DFT results

Formula & Theory & Remark & Mo-rich formation energy for charge state q = 0, with tin supplied from α-Sn [eV] & S-rich formation energy for charge state q = 0, with tin supplied from α-Sn [eV] \\
\hline
substitutional Sn on the S site in freestanding 2H-MoS2 monolayer & r2SCAN+rVV10 & a lower bound, as the guest's own compounds aren't counted; not checked against measurements & 1.60 & 2.99 \\